First-principles data

When a Ga atom (with a share of the trapped electrons; neighbours O at 1.90, 1.91 and 1.95 Å; nearest metal In at 2.69 Å; 1.46 Å from the defect) at an O vacancy holding one H (charge -1; as H on metal; the missing O was bonded to 1 In and 2 Ga; nearest metals Ga at 1.5 Å, In at 1.6 Å, Ga at 2.3 Å, Ga at 3.3 Å and In at 3.4 Å) in a-InGaO (In:Ga = 1:2) is calculated with HSE06 ΔSCF on r2SCAN geometries (remark: not checked against measurements; a learned potential made the glass; metals trap two of the electrons, and in HSE06 such forms are almost never as stable as charge +1; without the cell's charged background, about 0.2 eV higher per unit of positive charge), the core-level Ga 2p binding-energy shift (relative to its element's mean in the defect-free film) is -0.64 eV.